Simulation summary

When Ti2TaAl5 (Pmmm) is calculated with DFT-PBEsol (remark: without LO-TO splitting), the highest zone-center phonon frequency is 359 cm-1.
When Pd2Si (I4/mmm) is calculated with DFT (LDA) (remark: without LO-TO splitting), the highest zone-center phonon frequency is 311 cm-1.
We ran DFT-r2SCAN on Nb5Mo3 (P4/mmm) (remark: without LO-TO splitting) and found that its highest zone-center phonon frequency is 250 cm-1.
When MnCo2Pd (P4mm) is calculated with PET-OMat-S (machine-learned potential) (remark: without LO-TO splitting), the highest zone-center phonon frequency is 252 cm-1.